crystal; symmetry; measured; method; remark; result
triclinic C18H16Cl2N4Pd; P-1; -; LDA; -; calculated smallest direct gap 2.422 eV
tetragonal Au2CuGa; P4/mmm; -; LDA; -; "D(E) averaged from about 0.2 eV below to about 0.2 eV above EF 0.280 states/eV per atom; mean Fermi velocity ⟨vF⟩ 10.89 10⁵ m/s"
tetragonal MgPt2Al; P4/mmm; -; sX-LDA; -; "D(E) averaged from about 0.2 eV below to about 0.2 eV above EF 0.301 states/eV per atom; mean Fermi velocity ⟨vF⟩ 7.714 10⁵ m/s"
indium(III) antimonide; -; band gap 0.17 eV (sphalerite, 300 K, direct); r2SCAN; doubtful: the gap is so narrow that the bands may be crossed or inverted; calculated smallest direct gap 0.024 eV